Crystal, System, Method, Remark, "min. E_seg, E(most stable segregation site) − E(most stable site in bulk W) [eV]"
Cu at the Σ5 (310)[001] symmetric tilt boundary in body-centred cubic W, 1.26 solute atoms per nm², r2SCAN, this method missed its lab check, -0.75